First-principles data

Calculations on β-Si3N4 (under biaxial strain of +1% in the (10-10) plane) with GFN1-xTB (tight binding) yield an electron effective mass of 1.30 m_e. When Si3N4 (amorphous) is measured, the electron mass is 0.5 m_e (film, approximate value).